WC run on CoFe (space group Cmm2), ε_biax = +4.5% in the (010) plane finished: density of states at the Fermi level = 1.043 states/eV per atom, spin polarisation near the Fermi level = -63.77 %, largest spin moment on one atom = 2.614 μB; vs lab value: unstrained CoFe (ordered CsCl type, Pm-3m): ordered moment = 3.05 μB (for Fe, approximate)
GLLB-SC run on ordered SnS₀.₅Se₀.₂₅Te₀.₂₅ (space group Pm), ε_biax = +1% in the (100) plane finished: electron effective mass = 0.24 electron masses